{"formula": "Ta5Ru", "sg": "C2/m", "case": "(101) surface", "xc": "r²SCAN", "vacuum work function [eV]": 4.67}